## Cs$_{2}$GeSe$_{4}$ in P-1, neutral Se on the Ge site, relative to the pure elements, supercell of 28 atoms
HSE06 results
remark: doubtful: it includes the strain energy of another functional's geometry
defect formation energy: 2.34 eV

## YLuSc2O6 in R3, neutral Lu vacancy, 40-atom cell, from the pure elements
MS-PBEl results
remark: doubtful: it includes the strain energy of another functional's geometry
defect formation energy: 12.50 eV

## Ba$_{2}$IrO$_{4}$ in I4/mmm, Lu-on-Ba substitution, 1 out of 10
r2SCAN results
substitution energy: -1.11 eV

## SrCuBiS$_{3}$ in Cmcm, neutral S vacancy (6-fold site), relative to the pure elements, supercell of 36 atoms
r2SCAN results
defect formation energy: 2.76 eV

## K2Pd3Se4 in Fddd
r2SCAN results
theoretical widest gap near the Fermi level: 0.961 eV
theoretical gap between filled and empty levels: 0.961 eV

## SbVS4 in C2/m, sheet, 2 layers
HSE06+D3(BJ) results
remark: doubtful
electron affinity: 6.48 eV

## CaTeO$_{4}$ (calcium tellurate) in Pbcn, N-on-O substitution (next to 2 Te), 1 out of 32
r2SCAN results
substitution energy: 4.57 eV

## InSbSeTe$_{2}$ in Cm
r2SCAN+D3(BJ) results
volume: 30.0 Å³/atom

## HfTa$_{4}$VC$_{4}$ in P2/m, neutral Ta vacancy (site 1 of 2), cell size N$_{atoms}$ = 30
r2SCAN+SOC results
density of states within about 0.4 eV of the Fermi level: 0.347 states/eV per atom

## CaCoSi(100) surface in P4/nmm, film thickness 9.7 Å
PBEsol results
work function: 3.35 eV

## Mg3TiZn8 in P3m1, Cd substituting for Mg (next to 4 Mg and 12 Zn), 1 in 9
MS1 results
density of states within about 0.4 eV of the Fermi level: 0.458 states/eV per atom

## ordered Mg$_{0.4}$Hg$_{0.4}$Zn$_{0.2}$S in Cm, I-on-S substitution (next to 2 Hg, 1 Mg and 1 Zn), 1 out of 15
PET-OMat-S (machine-learned potential) results
substitution energy: 0.55 eV

## ordered CoTeCl$_{0.5}$Br$_{0.5}$ in Pmm2, 2D form, thickness of 2 layers
HISS results
net moment: 0.13 μB/atom

## Hf2CrRh in P4/mmm, (110) surface, 4.5 Å film
HISS results
net moment: 0.86 μB/atom

## ordered In$_{0.5}$Ga$_{1.5}$NAs(11-20) surface in P3m1, film thickness 5.4 Å
TM results
electron affinity: 4.42 eV

## Sc$_{7}$Hf$_{2}$ in P-31m, neutral Sc vacancy (next to 6 Hf and 6 Sc), cell size N$_{atoms}$ = 27
HSE03 results
density of states within about 0.4 eV of the Fermi level: 1.311 states/eV per atom